Computed values

Task: estimate the B3LYP-D4/C-PCM with 12 explicit outer waters result for [VF$_2$(H$_2$O)$_4$]⁰(aq) (octahedral quartet, three unpaired electrons).
Answer: average vanadium–fluorine bond length 2.088 Å, average V–O$_w$ bond distance 2.190 Å, number of H-bonds donated by the solute to the outer waters 8 and number of hydrogen bonds donated to the solute by outer-shell water molecules 7